Computed values

Ru [P6₃/mmc, #194], Li impurity; r2SCAN (remark: this method missed its lab check on differences between solutes); activation energy for vacancy-mediated diffusion at equilibrium, referenced to the most stable site: 4.56 eV
Rh [Fm3̄m, #225], Li impurity; RPBE on r2SCAN geometries (remark: the same calculation in r2SCAN missed its lab check on differences between solutes); activation energy for vacancy-mediated diffusion at equilibrium, referenced to the most stable site: 3.24 eV
W [Im3̄m, #229], Mo impurity; RPBE on r2SCAN geometries (remark: the same calculation in r2SCAN missed its lab check on differences between solutes); activation energy for vacancy-mediated diffusion at equilibrium, referenced to the most stable site: 4.88 eV
Cu [Fm3̄m, #225], Ru impurity; PBEsol on r2SCAN geometries (remark: the same calculation in r2SCAN missed its lab check on differences between solutes); activation energy for vacancy-mediated diffusion at equilibrium, referenced to the most stable site: 2.54 eV
Os [P6₃/mmc, #194], Cu impurity; optB86b-vdW on r2SCAN geometries (remark: the same calculation in r2SCAN missed its lab check on differences between solutes); activation energy for vacancy-mediated diffusion at equilibrium, referenced to the most stable site: 5.75 eV